Task: estimate the DFT (r2SCAN) result for PtScP (space group P-6m2).
Answer: magnetic moment per atom 0.00 μ_B/atom

Q: What does DFT (r2SCAN) give for the (112) facet of TiGeSb (space group P4/nmm)?
A: The E$_{surf}$ is 1.17 J m-2.

Task: estimate the DFT (r2SCAN) result for the (102) surface of MgGa2SnAs4 (space group I-42m) (remark: on (102), with the saddle 0.17 eV below the gas).
Answer: energy barrier for dissociating gaseous NH$_{3}$ on the surface (r²SCAN) 0.00 eV

Task: estimate the DFT (r2SCAN) result for the (301) facet of Zn$_{11}$La (space group I4$_{1}$/amd).
Answer: E$_{surf}$ 1.21 J m-2

Task: estimate the DFT (r2SCAN) result for Hf$_{6}$CN$_{2}$ (space group P-31m).
Answer: largest site-resolved magnetic moment 0.04 μB, J$_{s}$ 0.07 T and unsigned degree of spin polarisation at E$_{F}$ 3 %

Task: estimate the DFT (r2SCAN) result for the (210) facet of CoWB (space group Pnma) (remark: on (210), O next to W, H to B and W).
Answer: final-state energy for H$_{2}$O dissociation onto adjacent sites (r2SCAN) -1.64 eV

Task: estimate the DFT (r2SCAN) result for Mn$_{6}$Ra$_{7}$O$_{19}$ (space group C2/m).
Answer: crystallographic density D$_{x}$ 8.08 g cm⁻³, signed distance to the hull of all other phases (positive above) 16 meV per atom and atomization energy per atom 5.17 eV/atom

Task: estimate the G₀W₀@r2SCAN (with r2SCAN's spin-orbit coupling added) result for InBiTe$_{3}$ (space group P2$_{1}$/m).
Answer: calculated direct bandgap E$_{g}$,dir (G0W0 with SOC) 0.47 eV and calculated direct QP gap minus fundamental QP gap (G_0W_0, SOC included) 0.04 eV

Q: What does r2SCAN+rVV10 give for Sb$_{4}$Te$_{3}$ (space group R-3m)?
A: The volume per atom is 32.3 Å³ per atom.

Task: estimate the DFT (LDA) result for CaRhBi2 (space group P4/nmm).
Answer: bulk modulus B 59 GPa

Q: What does DFT (r2SCAN) give for the (10-11) facet of Hf$_{3}$GeN$_{2}$ (space group P6$_{3}$/mmc)?
A: The E$_{surf}$ is 1.79 J m-2.

Task: estimate the r2SCAN+rVV10 result for GaMgAgTe$_{3}$ (space group C222$_{1}$).
Answer: crystallographic density D$_{x}$ 5.19 g cm⁻³ and atomization energy per atom 3.12 eV/atom

Task: estimate the the study of doping limits (r2SCAN, against HSE06's band edges) result for Al$_{5}$C$_{3}$N (space group P6$_{3}$/mmc).
Answer: E$_{pin}$(p-type) − E$_{VBM}$ 1.60 eV

Task: estimate the DFT (r2SCAN) result for a dilute Zn impurity in Sc$_{3}$Si$_{5}$ (space group P-62m).
Answer: ΔH$_{sol}$(Zn) -0.15 eV, solution enthalpy ΔH$_{sol}$ of Zn at the solid solubility limit -0.09 eV and Zn solute misfit volume ΔV 3.3 Å³

Q: What does r2SCANh give for SrBa$_{15}$Te$_{8}$O$_{40}$ (space group P1)?
A: The calculated SOC-corrected band gap is 4.29 eV, the crystallographic density D$_{x}$ is 6.29 g cm⁻³ and the signed distance to the hull of all other phases (positive above) is 48 meV per atom.

Q: What does the study of adsorption in HSE06+D4 (starting from r2SCAN's structures) give for the (100) facet of Mo$_{7}$Ti (space group P4/mmm)?
A: The E$_{ads}$(H) from HSE06+D4 is -1.19 eV.